Simulation summary

In4GaAs5 in #8, neutral arsenic antisite on the indium site (AsIn) (site 1 of 4), supercell size: 30 atoms
functional: r²SCAN+rVV10
remark: doubtful
net μ_spin per cell: 0.220 μ_B
largest on-site spin moment: 0.031 μ_B

In2AlGaSe2Te2, sheet
functional: DFT-PBE
unit-cell parameter a: 4.078 Å
nearest-neighbor distance averaged over all atoms: 2.638 Å
thickness between the outermost atoms: 5.240 Å
average bond length from Ga to its 4 closest atoms: 2.626 Å
average bond length from Al to its 4 closest atoms: 2.572 Å

CsCl-type YCu, (110) surface plane, thickness t = 9.7 Å
functional: DFT-PBE
workfunction: 3.22 eV

LuRu2Si2 in #139, (100) surface plane, thickness t = 6.2 Å
functional: DFT-r2SCAN
workfunction: 4.47 eV